| crystal | case | functional | remark | N Bader charge (ground state) [e] | q_Bader(N) with the core hole (hole charge included) [e] |
|---|---|---|---|---|---|
| amorphous Si₃N₄ surface bearing 4.3 F nm⁻² and 4.3 NH nm⁻² | surface N atom (bonded to H, N and Si; 2.6 Å below the adsorbate-free surface's top heavy atom) beside adsorbed atomic O, surface concentration Γ = 0.86 nm⁻² | r²SCAN on r²SCAN+rVV10 geometries | one small patch, and a learned potential made the glass; the surface is metastable, as it has a lower form; a bond of the surface opens | -1.23 | -1.12 |